crystal  space group  case  theory  result
Ni4Si7B  No. 215  -  a learned potential, on a structure that the potential relaxed and DFT didn't  V_MLIP (MLIP-relaxed geometry, not DFT-relaxed) 12.35 Å³ per atom; MLIP formation energy (MLIP-relaxed structure, no DFT relaxation) -0.191 eV atom⁻¹; energy relative to competing phases from a machine-learning potential, on a geometry optimized with the potential but not with DFT 132 meV atom⁻¹
Ta3SbSe6  No. 182  -  r2SCAN+rVV10  crystal density 8.37 g/cc; signed distance to the hull of all other phases (positive above) 94 meV atom⁻¹; atomisation energy per atom 5.15 eV atom⁻¹; electronic DOS g(EF) 0.06 per eV per atom
B2SO6  No. 155  -  r2SCAN+rVV10  volume per atom 11.2 Å³ per atom
Li31ZnO(CN2)15(OH)  No. 8  -  HSE06  calculated bandgap energy 4.46 eV
AlNaGeSe4  No. 82  -  r2SCAN+rVV10  modulus of rigidity 8 GPa; Young's modulus E 22 GPa
Mn4(As3O6)(OH)5  P-1  -  r2SCAN+U+rVV10  modulus of rigidity 18 GPa; Young's modulus E 47 GPa
ε-FeSi  P213  (221) surface  r²SCAN  surface formation energy 2.22 J m⁻²
Ga7ScN8  No. 8  -  r²SCAN  modulus of rigidity 95 GPa; Young's modulus E 244 GPa
Zr3Co4Ge2Si2  Immm  -  r²SCAN  average energy of a set of vacancies 2.23 eV
TiHf4Po2  No. 139  -  r2SCAN+D4  crystal density 11.21 g/cc; electronic DOS g(EF) 0.464 per eV per atom
Cd3AgO4  No. 221  -  r²SCAN  K0 149 GPa
Li2Mg(CO3)2·2H2O  P21/c  -  r2SCAN+rVV10  crystal density 2.19 g/cc; signed distance to the hull of all other phases (positive above) 22 meV atom⁻¹; atomisation energy per atom 4.84 eV atom⁻¹